Calculated properties

Compound & Symmetry & measured & Functional & Result \\
\hline
Cs3CrO4 & Pnma & - & r2SCAN+U & density 4.76 g/cm³; energy above competing phases -49 meV/atom \\
P4S14 & P1 & - & r2SCAN+D4 & density 1.90 g/cm³; energy above competing phases 122 meV/atom \\
YOHSe & #186 & - & r2SCAN+rVV10 & density 4.81 g/cm³; cohesive energy 5.26 eV/atom \\
diamond-like BC$_{5}$ & #156 & BC5 (cubic, diamond-like): density 3.267 g/cm³ & PBE & density 3.27 g/cm³; energy above competing phases 278 meV/atom; cohesive energy 7.34 eV/atom; states at Fermi level 0.13 per eV per atom \\
double perovskite OsCrCa$_{2}$O$_{6}$ & - & - & PBE & density 6.14 g/cm³; energy above competing phases 77 meV/atom; cohesive energy 5.64 eV/atom \\
PtCr$_{3}$ & #223 & - & PBE & density 10.95 g/cm³; energy above competing phases 98 meV/atom; cohesive energy 4.54 eV/atom; states at Fermi level 0.65 per eV per atom \\
NiLaC$_{2}$ & #38 & - & PBE & density 6.57 g/cm³; energy above competing phases -32 meV/atom; cohesive energy 6.43 eV/atom; states at Fermi level 0.55 per eV per atom \\
K$_{2}$C$_{2}$O$_{5}$ & #26 & - & r2SCAN & density 2.38 g/cm³; cohesive energy 5.21 eV/atom \\
BaMn4GeAs2 & P4/mmm & - & r2SCAN & density 5.65 g/cm³; energy above competing phases 17 meV/atom; cohesive energy 3.74 eV/atom \\
CsNaThF6 & Cc & - & r2SCAN & density 5.06 g/cm³; cohesive energy 5.24 eV/atom \\
OsMn$_{2}$CoO$_{6}$ & #1 & - & r2SCAN+U & density 7.01 g/cm³; energy above competing phases 43 meV/atom \\
MnCr2Se4 & Fd-3m & - & HSE06 & density 5.17 g/cm³ \\